[LDA] Ru3GeSi2 (P4/mmm), (110) surface, 4.2 Å film: electron work function = 5.03 eV
[HISS] rhombohedral ZrHf₃C₂N₂ (R3m), (112̄0) face, 4.8 Å thin film: electron work function = 3.24 eV
[r2SCAN] Zn₅Ni₂La, slab cut parallel to the (010) plane, thickness: approx. 7 Å, indexing: ordered cell, substitution: Mg for outermost Zn: electron work function = 3.20 eV
[r²SCAN+rVV10] GeSe (germanium selenide), Al_{Ge} center in a sheet, Al doping level: 11.1% (remark: doubtful): electron work function = 3.51 eV
[HSEsol] hexagonal Cu₂Co (P6̄m2), (112̄0) face, 6.2 Å thin film: electron work function = 4.37 eV
[r²SCAN+D4] orthorhombic Ag₂AsSe₃ (Imm2), (010) face, 12.0 Å thin film (remark: doubtful): electron work function = 5.39 eV
[r2SCAN] orthorhombic In₅Rh₂Ba (Immm), (010) face, 7.8 Å thin film: electron work function = 3.68 eV
[PBEsol] HfRh6Al5 (Cmmm), (010) surface, 6.3 Å film: electron work function = 4.87 eV
[PBEsol] tetragonal Rh₂Ti₂La (I4/mmm), (100) face, 8.5 Å thin film: electron work function = 3.70 eV
[LDA] Zr₃O, slab cut parallel to the (101̄0) plane, ~8 Å thick, outermost O replaced by S: electron work function = 3.20 eV
[HSE06] Ta2CoSi2 (C2/m), (100) surface, 4.2 Å film: electron work function = 4.40 eV
[r2SCAN] tetragonal Al₂ScSi (I4̄m2), (100) face, 7.7 Å thin film: electron work function = 3.86 eV